First-principles data

Calculations on gaseous SiBr4 (name: silicon tetrabromide) with B2GP-PLYP-D3(BJ)//ωB97X-D3(BJ) (remark: not checked against measurements) yield a vertical electron affinity of 0.07 eV, an adiabatic electron affinity of 1.16 eV and an anion vertical detachment energy of 2.83 eV.